Formula; Symmetry; System; Method; Remark; Result
corundum (alumina); -; Co_i, total magnetization (μB): 0 for q = -1, 1 for q = -2; DFT-HSE06; "a lower electronic state was found; from an extrapolated curve; such values missed their lab check"; lattice relaxation energy in charge state -2, starting from the relaxed structure of charge state -1 2.86 eV
wurtzite gallium nitride; -; (As_N + H_i) complex, N↑ − N↓ equivalent to 1 μB at q = 0 and 0 μB at q = -1, higher-lying local minimum at q = 0; DFT-HSE06; "one charge is never the lowest (negative U); such values missed their lab check"; "lattice relaxation energy in charge state 0, starting from the relaxed structure of charge state -1 0.53 eV; dimensionless Huang–Rhys coupling constant S for the defect relaxing in charge state 0 from its charge -1 geometry 13; 1D effective phonon energy ħΩ, charge 0, 0/-1 CCD 34 meV; lattice relaxation energy in charge state -1, starting from the relaxed structure of charge state 0 0.88 eV; dimensionless Huang–Rhys coupling constant S for the defect relaxing in charge state -1 from its charge 0 geometry 18; 1D effective phonon energy ħΩ, charge -1, 0/-1 CCD 45 meV"
diamond cubic silicon; Fd-3m, No. 227; (Ga_Si + Vac_Si) complex, total magnetization (μB): 0 for q = +1, 1 for q = 0; DD-r²SCAN; such values missed their lab check; "lattice relaxation energy in charge state +1, starting from the relaxed structure of charge state 0 0.13 eV; dimensionless Huang–Rhys coupling constant S for the defect relaxing in charge state +1 from its charge 0 geometry 9.7; 1D effective phonon energy ħΩ, charge +1, +1/0 CCD 14 meV; lattice relaxation energy in charge state 0, starting from the relaxed structure of charge state +1 0.10 eV; dimensionless Huang–Rhys coupling constant S for the defect relaxing in charge state 0 from its charge +1 geometry 8.0; 1D effective phonon energy ħΩ, charge 0, +1/0 CCD 12 meV"
α-quartz silica; -; Hg_Si, N↑ − N↓ equivalent to 0 μB at q = 0 and 1 μB at q = -1, higher-lying local minimum at q = 0; HISS; "a lower electronic state was found; such values missed their lab check"; "lattice relaxation energy in charge state 0, starting from the relaxed structure of charge state -1 1.34 eV; lattice relaxation energy in charge state -1, starting from the relaxed structure of charge state 0 1.62 eV"
monoclinic zirconia; P21/c, No. 14; Ru_Zr, total magnetization (μB): 2 for q = 0, 1 for q = -1; HISS; such values missed their lab check; "lattice relaxation energy in charge state 0, starting from the relaxed structure of charge state -1 0.93 eV; dimensionless Huang–Rhys coupling constant S for the defect relaxing in charge state 0 from its charge -1 geometry 15; 1D effective phonon energy ħΩ, charge 0, 0/-1 CCD 54 meV; lattice relaxation energy in charge state -1, starting from the relaxed structure of charge state 0 0.96 eV; dimensionless Huang–Rhys coupling constant S for the defect relaxing in charge state -1 from its charge 0 geometry 16; 1D effective phonon energy ħΩ, charge -1, 0/-1 CCD 53 meV"
As2Se3; C2/m; O on Se's site, on the 4i site with 3 As neighbours at a mean 2.64 Å; r²SCAN+rVV10 with HSE06 band edges; "unreliable, as a larger cell changes the relaxation energy greatly; this method missed its lab check on levels"; E_rel (e⁻ capture at q = -1) 0.67 eV
beta-silicon nitride; -; Sb_N, 3-fold Si-coordinated N site, mean distance 1.74 Å, total magnetic moment 0 μB for q = +4 and 1 μB for q = +3; DFT-r2SCAN; "it has rearranged away from the named sites; an unsure charge correction; one charge would lose its carrier to a band; such values missed their lab check"; "lattice relaxation energy in charge state +4, starting from the relaxed structure of charge state +3 0.73 eV; dimensionless Huang–Rhys coupling constant S for the defect relaxing in charge state +4 from its charge +3 geometry 22; 1D effective phonon energy ħΩ, charge +4, +4/+3 CCD 26 meV; lattice relaxation energy in charge state +3, starting from the relaxed structure of charge state +4 0.81 eV; dimensionless Huang–Rhys coupling constant S for the defect relaxing in charge state +3 from its charge +4 geometry 23; 1D effective phonon energy ħΩ, charge +3, +4/+3 CCD 28 meV"
4H-SiC; P63mc; vacancy of C next to a vacancy of C, on the quasi-cubic site of C and the quasi-cubic site of C, net spin 1 μB at charge +1 and 0 μB at charge 0; HISS; such values missed their lab check; "lattice relaxation energy in charge state +1, starting from the relaxed structure of charge state 0 0.55 eV; dimensionless Huang–Rhys coupling constant S for the defect relaxing in charge state +1 from its charge 0 geometry 11; 1D effective phonon energy ħΩ, charge +1, +1/0 CCD 46 meV; lattice relaxation energy in charge state 0, starting from the relaxed structure of charge state +1 0.59 eV; dimensionless Huang–Rhys coupling constant S for the defect relaxing in charge state 0 from its charge +1 geometry 10; 1D effective phonon energy ħΩ, charge 0, +1/0 CCD 51 meV"
2H-aluminum nitride; -; Sn_Al, total magnetization (μB): 0 for q = +1, 1 for q = 0; DFT-r2SCAN; "one charge is never the lowest (negative U); such values missed their lab check"; "lattice relaxation energy in charge state +1, starting from the relaxed structure of charge state 0 1.14 eV; dimensionless Huang–Rhys coupling constant S for the defect relaxing in charge state +1 from its charge 0 geometry 25; 1D effective phonon energy ħΩ, charge +1, +1/0 CCD 40 meV; 1D effective phonon energy ħΩ, charge 0, +1/0 CCD 37 meV; emission linewidth at 0 K for hole capture by the 0 charge state 0.57 eV"
m-hafnium oxide; -; (Zr_Hf + H_i) complex, total magnetization (μB): 0 for q = +1, 1 for q = 0; DFT-r2SCAN; "one charge is never the lowest (negative U); from an extrapolated curve; such values missed their lab check"; "lattice relaxation energy in charge state 0, starting from the relaxed structure of charge state +1 0.64 eV; dimensionless Huang–Rhys coupling constant S for the defect relaxing in charge state 0 from its charge +1 geometry 14"
cubic yttrium oxide; Ia-3, No. 206; Vac_O, total magnetization (μB): 0 for q = +2, 1 for q = +1; DD-r²SCAN; such values missed their lab check; "lattice relaxation energy in charge state +2, starting from the relaxed structure of charge state +1 1.05 eV; dimensionless Huang–Rhys coupling constant S for the defect relaxing in charge state +2 from its charge +1 geometry 29; 1D effective phonon energy ħΩ, charge +2, +2/+1 CCD 31 meV; lattice relaxation energy in charge state +1, starting from the relaxed structure of charge state +2 1.08 eV; dimensionless Huang–Rhys coupling constant S for the defect relaxing in charge state +1 from its charge +2 geometry 29; 1D effective phonon energy ħΩ, charge +1, +2/+1 CCD 32 meV"
InGaZnO4; P2/m; vacancy of Ga next to interstitial H, with its cations ordered, net spin 0 μB at charge 0 and 1 μB at charge -1, in a metastable form at charge 0; HISS; "one charge is never the lowest (negative U); a lower electronic state was found; one charge would lose its carrier to a band; such values missed their lab check"; "lattice relaxation energy in charge state 0, starting from the relaxed structure of charge state -1 0.78 eV; dimensionless Huang–Rhys coupling constant S for the defect relaxing in charge state 0 from its charge -1 geometry 25; 1D effective phonon energy ħΩ, charge 0, 0/-1 CCD 24 meV; lattice relaxation energy in charge state -1, starting from the relaxed structure of charge state 0 1.10 eV; dimensionless Huang–Rhys coupling constant S for the defect relaxing in charge state -1 from its charge 0 geometry 39; 1D effective phonon energy ħΩ, charge -1, 0/-1 CCD 24 meV"
ZB indium phosphide; -; Au_In, total magnetization (μB): 1 for q = -1, 0 for q = -2; DFT-r2SCAN; such values missed their lab check; "lattice relaxation energy in charge state -1, starting from the relaxed structure of charge state -2 0.11 eV; dimensionless Huang–Rhys coupling constant S for the defect relaxing in charge state -1 from its charge -2 geometry 8.4; 1D effective phonon energy ħΩ, charge -1, -1/-2 CCD 11 meV; lattice relaxation energy in charge state -2, starting from the relaxed structure of charge state -1 0.12 eV; dimensionless Huang–Rhys coupling constant S for the defect relaxing in charge state -2 from its charge -1 geometry 8.8; 1D effective phonon energy ħΩ, charge -2, -1/-2 CCD 11 meV"
monoclinic gallium oxide; -; C_O, at the O site with 3 Ga neighbors (average distance 1.91 Å), spin moment 1 μB in the +3 charge state and 0 μB in the +2 charge state, with the +2 charge state in a metastable structure; DFT-HSE06; "it has rearranged away from the named sites; one charge is never the lowest (negative U); such values missed their lab check"; "lattice relaxation energy in charge state +3, starting from the relaxed structure of charge state +2 1.53 eV; dimensionless Huang–Rhys coupling constant S for the defect relaxing in charge state +3 from its charge +2 geometry 57; 1D effective phonon energy ħΩ, charge +3, +3/+2 CCD 23 meV; lattice relaxation energy in charge state +2, starting from the relaxed structure of charge state +3 1.67 eV; dimensionless Huang–Rhys coupling constant S for the defect relaxing in charge state +2 from its charge +3 geometry 43; 1D effective phonon energy ħΩ, charge +2, +3/+2 CCD 35 meV"
wurtzite zinc oxide; P63mc, No. 186; (Vac_O + Vac_O) complex, total magnetization (μB): 0 for q = +2, 1 for q = +1; DFT-HSE06; "one charge is never the lowest (negative U); such values missed their lab check"; "lattice relaxation energy in charge state +2, starting from the relaxed structure of charge state +1 1.16 eV; dimensionless Huang–Rhys coupling constant S for the defect relaxing in charge state +2 from its charge +1 geometry 70; 1D effective phonon energy ħΩ, charge +2, +2/+1 CCD 14 meV; 1D effective phonon energy ħΩ, charge +1, +2/+1 CCD 15 meV; emission linewidth at 0 K for hole capture by the +1 charge state 0.40 eV"
diamond-cubic germanium; Fd-3m, No. 227; Mn_i, total magnetization (μB): 5 for q = +2, 4 for q = +1; DFT-HSE06; such values missed their lab check; "lattice relaxation energy in charge state +2, starting from the relaxed structure of charge state +1 0.08 eV; dimensionless Huang–Rhys coupling constant S for the defect relaxing in charge state +2 from its charge +1 geometry 5.3; 1D effective phonon energy ħΩ, charge +2, +2/+1 CCD 15 meV; lattice relaxation energy in charge state +1, starting from the relaxed structure of charge state +2 0.07 eV; dimensionless Huang–Rhys coupling constant S for the defect relaxing in charge state +1 from its charge +2 geometry 5.0; 1D effective phonon energy ħΩ, charge +1, +2/+1 CCD 15 meV"
zincblende Si0.5Ge0.5; -; vanadium interstitial, ordered alloy, total magnetic moment 3 μB for q = +2 and 4 μB for q = +1; DD-r²SCAN; such values missed their lab check; "lattice relaxation energy in charge state +2, starting from the relaxed structure of charge state +1 0.01 eV; dimensionless Huang–Rhys coupling constant S for the defect relaxing in charge state +2 from its charge +1 geometry 0.60; 1D effective phonon energy ħΩ, charge +2, +2/+1 CCD 23 meV; lattice relaxation energy in charge state +1, starting from the relaxed structure of charge state +2 0.01 eV; dimensionless Huang–Rhys coupling constant S for the defect relaxing in charge state +1 from its charge +2 geometry 0.61; 1D effective phonon energy ħΩ, charge +1, +2/+1 CCD 23 meV"